Calculated properties

With HSE06, we obtain for interstitial O near the interfaces of the HfO₂/SiO₂/Si(001) structure (0.9 Å into the amorphous HfO2 from interface 2, the first interface of SiO2 with HfO2, bonded to 1 Hf + 1 O + 1 Si at charge 0, bonded to 1 Hf + 2 Si at charge -2, Fermi level at the VBM of Si, against O2 molecules) (remark: one site in one model; the defect moves or rebonds away from this site; its depth differs with its charge; not checked against measurements) a formation energy (charge -1) of 0.64 eV.
With PBE0-D3(BJ)/SMD//B3LYP-D4, we obtain for Si–Si bond scission by aqueous OH⁻ in SiF₃-Si(SiH₃)₂GeH₃ (SiGe cluster model) (3 extra explicit H2O, [etchant] = 1 M, associative pathway) (remark: this method missed its lab check) a Gibbs energy of the product complex relative to the separated reactants (25 °C) of -137.9 kJ/mol.
With r²SCAN+rVV10, we obtain for the etch step *Ga + *NH + HF(g) + NH3(g) → *Ga-F + *NH-H + NH3(g) (HF splitting its H-F bond over Ga and NH, with NH3 as the proton's relay) on GaN(101̄0) with each topmost Ga capped by one NH₂ and each topmost N by one H (0.99 nm² supercell) a zero-point correction to the co-adsorption energy of both molecules before reaction of 0.17 eV.
Calculations on an In atom (bonded to 6 O; 2.74 Å from the defect) at an O vacancy holding two H (charge +2; as one H on metal and a hydroxyl; the missing O was bonded to 1 In, 1 Ga and 1 Zn; nearest metals Zn at 1.9 Å, Ga at 1.9 Å, In at 2.3 Å, Ga at 3.3 Å and In at 3.7 Å) in a-InGaZnO (In:Ga:Zn = 3:2:1) with LAK on r²SCAN geometries (remark: such values missed their lab check, which had only other elements; a learned potential made the glass) yield a quadrupole coupling C_Q of ¹¹⁵In of -289 MHz.
Calculations on a Cl atom (in Cl2Si; bonded to Si; one of 2 alike) of reacted SiCl2 (turned into Cl2HOSi (with OH from the slab, on Si)) on OH/H-terminated Si(100)-(2×1) (one of each per dimer, all OH on the same side of the dimer row) (surface concentration Γ = 0.85 nm⁻²) with r²SCAN ΔSCF on r²SCAN+rVV10 geometries (remark: its lab check passed, but had no case like this; the surface is metastable, as it has a lower form; other products may be lower) yield a core-level Cl 2p3/2 binding energy (from the vacuum level of the adsorbate-free surface, calibrated to one measured line) of 204.16 eV.
Calculations on the aqueous-phase hydrolysis of the Si-O linkage by water in the Si(OH)₂F-OSiH₃ cluster representing SiO₂ (associative route in pure H₂O, 6 explicit waters in addition to the reactants) with r²SCAN-D4/SMD//B3LYP-D4 (remark: this method missed its lab check; in ωB97M-V/SMD it lies below a neighboring minimum, so is no barrier from that side) yield a Gibbs energy of the second transition state relative to the separated reactants (H transfer, 25 °C) of 27.1 kJ/mol, a Gibbs energy of the third transition state relative to the separated reactants (H transfer, 25 °C) of 35.8 kJ/mol and a Gibbs energy of the fourth transition state relative to the separated reactants (Si-O breaks, 25 °C) of 42.2 kJ/mol.
With ωB97M-V//r²SCAN+rVV10, we obtain for the reaction Hf* + 4 F* + 4 SiI4(g) → Hf vacancy + HfI4(g) + 4 SiFI3(g) at a top Hf atom (originally bonded to 6 F) on non-crystalline HfOF₂ (surface unit cell of 1.39 nm²) (remark: r2SCAN+rVV10 missed its lab check on which materials etch; one site of one small amorphous model) an overall reaction energy per atom removed of 2.12 eV.
Calculations on a bilayer of GaSe-type GaInS2 (S-In-Ga-S from the bottom) on SnSe2 midway between AbC AccA and AbC BaaB stacking (sites lettered from the bottom, anions in capitals, strained to a common lattice) with rev-vdW-DF2 (remark: not checked against measurements; sensitive to the choice of valence shells) yield an energy relative to AbC AccA stacking of 17.01 meV per unit cell and an interlayer spacing between the facing atomic planes of 3.150 Å.
Calculations on B atom adsorbed on Rh(211) at a B precoverage of 11.2 nm⁻² (1.78 nm² surface supercell) with optB88-vdW//rev-vdW-DF2 (remark: the same calculation in rev-vdW-DF2 missed its lab check on clean surfaces) yield a formation energy (against BH3(g) and H2(g)) of -1.06 eV.
With r²SCAN+rVV10, we obtain for one Ar atom in amorphous LaAlO3 (at one cell's lowest site, centred 2.21 Å from the nearest atom of the undisturbed glass, closest contact Ar to O 2.76 Å, at rest) (remark: a learned potential made the glass; bonds of the glass change) a Bader charge of Ar of -0.04 e, a largest displacement of an atom of the glass of 0.98 Å, a strain energy of the glass of 0.53 eV and a strain energy that stays once the gas is removed of 0.04 eV.
Calculations on a single Mg adatom at an A step (with a square microfacet) of Cu(111) with transition-state theory on r²SCAN+rVV10 (remark: this method missed its lab check on barriers; only a scale, as the barrier is under 3 kT) yield a rate per path of hopping along the step's foot (400 °C) of 2.4e+11 s⁻¹.
With r²SCAN+rVV10//rev-vdW-DF2, we obtain for the reaction CHCHCHCHCH* → CHCHCHCHC* + H* on Al/Ru-terminated RuAl(110) (remark: the same calculation in rev-vdW-DF2 missed its lab check; the slab's lower magnetic state isn't used) an activation barrier from the adsorbed reactant of 0.21 eV.
Calculations on a carbon–gallium defect pair (C_{N}–Ga_{Al}) in AlN (aluminum nitride) (charge -1, atom: Al with 1 C at 1.89 Å and 3 N at 1.91 to 1.92 Å, 1.9 Å from the defect) with HSE06 ΔSCF on r²SCAN geometries (remark: such values missed their lab check, which had only other elements) yield a core-level Al 2p binding-energy shift (relative to the perfect crystal) of -1.27 eV.
Calculations on an O atom (neighbours Ga at 2.08 Å (which has 4 O), In at 2.09 Å (5 O), In at 2.19 Å (6 O), In at 2.31 Å (6 O); 2.68 Å from the defect) at an O vacancy holding one H (charge +1; as H on metal; the missing O was bonded to 2 In and 1 Ga; nearest metals Ga at 1.8 Å, In at 2.1 Å, In at 2.6 Å, In at 3.2 Å and In at 3.7 Å) in a-InGaZnO (In:Ga:Zn = 3:1:1) with LAK on r²SCAN geometries (remark: such values missed their lab check; a learned potential made the glass) yield a quadrupole coupling C_Q of ¹⁷O of 1.15 MHz and a field-gradient asymmetry η of 0.73.
With r²SCAN+rVV10, we obtain for the reaction O-AlEt2* + H2O → O-AlEt(OH)* + C2H6 (co-reactant's ligand exchange; following O-H* + AlEt3 → O-AlEt2* + C2H6; the grafted Al is bonded to one O and one OH of the surface) on hydroxylated monoclinic HfO2(-111), with 2.3 terminal OH and 2.3 bridging OH per nm² (1.31 nm² cell) (remark: not checked against measurements) an adsorption energy before reaction (negative if bound) of -1.44 eV, a reaction energy (from the separated reactants to the separated products) of -2.24 eV, a reaction energy (from the separated reactants to the separated products, at the best site found) of -2.29 eV, a reaction energy (from the separated reactants to the adsorbed products, before desorption) of -2.63 eV and a desorption energy of the gaseous product of 0.40 eV.
With LAK on r²SCAN geometries, we obtain for an In atom (bonded to 5 O; 3.92 Å from the defect) at interstitial H (charge +1; as a hydroxyl; nearest metals Zn at 2.4 Å, Zn at 2.4 Å, In at 2.6 Å, Ga at 2.7 Å and In at 2.9 Å) in a-InGaZnO (In:Ga:Zn = 5:1:6) (remark: such values missed their lab check, which had only other elements; a learned potential made the glass) a quadrupole coupling C_Q of ¹¹⁵In of -159 MHz.